Li3NiCoMnO6 (space group C2) was studied in HSE06 (remark: the highest polar mode's), where its TO phonon frequency at Γ equals 632 cm⁻¹.
Within r²SCAN, orthoferrite FeO3Tm (remark: in its own antiferromagnetic order; 4f moments left out) is found to have a total magnetic moment per atom of 0.00 Bohr magnetons per atom.